Calculated properties

Ni₂RhLu₃ (No. 123), same cell size and shape as Sc₃RhNi₂ / DFT (PBEsol) / lowest zone-center optical phonon frequency (negative if imaginary): 71.06 cm⁻¹